DFT results

With HISS, we obtain for Bi1 Co1 Cu1 In1(010) surface (Pmc2$_1$) (11.0 Å film) a computed band-gap energy of 0.00 eV. With r2SCAN, we obtain for the (11-20) surface of RuCo3Cu (R3m) (7.6 Å film) a N(E) within ~0.2 eV of E$_F$ of 0.828 states/eV per atom, a spin polarisation of the electronic states near the Fermi level of -42.95 % and a largest local spin magnetic moment μ$_{spin}$ of 2.020 Bohr magnetons. With r2SCAN, we obtain for Ag2 Se3 Sn1(010) surface (Cmc2$_1$) (7.3 Å film) a surface energy σ of 0.15 J m-2. With PBEsol, we obtain for S-site N (next to 2 S) in K1 S3 Tl1 (Cc) (1 in 18) a total spin magnetic moment of the cell of 1 Bohr magnetons and a largest local spin magnetic moment μ$_{spin}$ of 0.343 Bohr magnetons. Calculations on a neutral Li interstitial in cubic CdO2 (Pa-3) (24-atom cell, Cd-rich) with AM05 (remark: doubtful: it includes the strain energy of another functional's geometry) yield a defect formation enthalpy ΔH$_f$ of -0.61 eV. With HSE06, we obtain for Se substituting for N in CuPN2 (I-42d) (1 in 20) a cell parameter a of 4.562 Å, a lattice parameter c of 7.752 Å, a ⟨d$_{NN}$⟩ (dopant site, 2-fold coordination) of 2.204 Å and a relative change in volume per atom of 4.947 %. With LDA, we obtain for Al-site In (5-fold site) in Al3 La1 Si1 (I4mm) (1 in 15) a N(E) within ~0.4 eV of E$_F$ of 0.468 states/eV per atom. Calculations on B3 In1 N4 (P3m1) with HSE06 (remark: doubtful) yield a computed maximum bandgap in the neighbourhood of the Fermi energy of 0.949 eV. Calculations on Al-site Re in chalcopyrite AgAlSe$_2$ (I$\bar{4}$2d) (1 in 8) with r2SCAN yield a cell parameter a of 5.990 Å, a lattice parameter c of 10.99 Å, a ⟨d$_{NN}$⟩ (dopant site, 4-fold coordination) of 2.401 Å and a relative change in volume per atom of 0.114 %. With SevenNet-0 (machine-learned potential), we obtain for Al-site In in Al2 Ca1 Se4 (Cccm) (1 in 12) a substitutional energy of 1.11 eV. Calculations on K2NiF4-type Ca$_2$SiO$_4$(100) surface (5.3 Å film) with HSE06 yield a computed band-gap energy of 3.23 eV. With HSE06, we obtain for Ni1 Pd2 Sc4 Zn1(11$\bar{2}$0) surface (R$\bar{3}$m) (4.6 Å film) (remark: doubtful: it includes the strain energy of another functional's geometry) a surface energy σ of 1.22 J m-2.